H₆S₂IBr (R3m) by LAK => orientationally averaged effective hole mass (harmonic average) 1.014 mₑ
Pt5In (P2/m) by HSE06 => DOS near E_F (about ±0.4 eV) 0.638 states/eV per atom
Na2LiAu3C6 (R32) by r2SCAN (remark: doubtful: two programs disagree under PBEsol) => unit-cell edge length c 15.54 angstrom, average distance d_avg from Au to the 2 nearest atoms 1.978 angstrom
SrPt2Zn3 (P6/mmm) by r2SCAN => E_f -0.66 eV/atom
Ta₄N₃ (I4/mmm), [001] axis strained uniaxially by +1.6% by LDA => calculated electronic band gap 0.00 eV
CdAs2O6 (P-31m), on the lattice of MgAs2O6 by GW (G0W0 from r2SCAN) => calculated minimum direct band gap 5.983 eV
Cr3Si (Pm-3n), -3.6% biaxial strain in the (110) plane by r2SCAN (remark: without LO-TO splitting) => ω_max(Γ) 492 1/cm
C54 TiSi2 (Fddd), +2% biaxial strain in the (010) plane, other dimensions held by LDA => DOS near E_F (about ±0.2 eV) 0.381 states/eV per atom, strain-induced change in total energy 15.23 meV atom⁻¹, average in-plane stress (σ_xx + σ_yy)/2 (tensile > 0) 8.664 GPa
Pd₂Fe₃ (I4/mmm) by LDA => calculated electronic band gap 0.00 eV
Pd₃ScMg₂ (P4/mmm), uniaxial ε_[110] = +3%, ε_⊥ = 0 by PET-OMAD-S (machine-learned potential) => minimum optical phonon frequency ω_min at the Γ point (imaginary modes negative) 78.99 1/cm
CdSc₂ (Cmcm) by PET-OMat-S (machine-learned potential) => G_VRH 26.48 GPa, VRH Young's modulus 69.28 GPa, Poisson's ratio (Voigt–Reuss–Hill average) 0.308, longitudinal sound velocity v_l (polycrystalline) 4.434 km s⁻¹, aggregate shear-wave velocity V_S 2.334 km s⁻¹, θ_D^el 273.1 K
cubic AlN (F-43m), uniaxial ε_[110] = -3%, ε_⊥ = 0 by PBEsol => strain-induced change in total energy 12.55 meV atom⁻¹, uniaxial stress (tension positive) -12.98 GPa
Mg₂CaSb₂ (P-3m1), (0001) biaxial strain, ε_∥ = +3%, ε_⊥ = 0 by LDA => calculated electronic band gap 0.53 eV
Cu₃Si₂ (R-3m), strained +2.25% in shear between [0001] and [1-100] by vdW-DF2 => DOS near E_F (about ±0.2 eV) 0.313 states/eV per atom, strain-induced change in total energy 0.858 meV atom⁻¹, shear stress 0.895 GPa
Ga₆N₂P₃As (P3m1), (0001) biaxial strain, ε = +2% by HISS => DOS near E_F (about ±0.4 eV) 0.021 states/eV per atom, strain-induced change in total energy 9.885 meV atom⁻¹, average in-plane stress (σ_xx + σ_yy)/2 (tensile > 0) 4.436 GPa
Ga₂Al₂LuN₅ (R3m) by SevenNet-l3i5 (machine-learned potential) (remark: without LO-TO splitting) => ω_max(Γ) 747 1/cm